DFT results

LAK on r2SCAN geometries gives an O atom (bonded to 2 In and 2 Zn; to 2 In and 1 Zn without the defect; 2.94 Å from the defect) at an O vacancy holding two H (charge +2; as one H on metal and a hydroxyl; the missing O was bonded to 1 In, 1 Ga and 2 Zn; nearest metals Zn at 1.8 Å, Zn at 2.0 Å, Ga at 2.2 Å, In at 2.9 Å and Zn at 3.3 Å) in a-InGaZnO (In:Ga:Zn = 2:1:2) (remark: such values missed their lab check; a learned potential made the glass) a ¹⁷O C_Q of 2.87 MHz.

r2SCAN+rVV10//rev-vdW-DF2 gives the reaction CH3O* → HCHO* + H* on Si-terminated IrSi(011) (axes b < a < c) (remark: not checked against measurements) a ΔE_r (each adsorbed species calculated separately) of 0.19 eV.

r2SCAN + Landauer transport predicts that bcc-Mo(110)/TaN/bcc-Mo(110) with a roughly 20 Å melt-quenched TaN layer (the lowest in energy of 3 small samples, listed from the bottom up, close-packed rows parallel) (remark: this method missed its lab check on sharp joins of pure metals; a learned potential made the glass) has a resistance-area product of 8.51 fΩ m², a ⟨R⟩, average electron reflection probability of 90.8 % and a Landauer conductance per unit area of 0.1067 ×10¹⁵ S/m².

rev-vdW-DF2 predicts that an antiparallel bilayer of ZrSe2 in AbC AcB stacking (under a vertical pressure of 4 GPa, sites lettered from the bottom, anions in capitals) (remark: not checked against measurements; sensitive to the choice of valence shells) has a vertical separation between the closest atomic planes of neighboring layers of 2.709 angstrom.